DFT results

kesterite ZnAg2SiSe4 | DFT-HSE06 | calculated E_gap 1.98 eV
Ti2Ba14Cs2O17 in P4/nmm | DFT-HSE06 | calculated E_gap 0.00 eV
GaMg4Ba in Pmma | DFT-r2SCAN | calculated E_gap 0.00 eV
V2Mg15O18 in P-31m | DFT-HSE06 | calculated E_gap 2.96 eV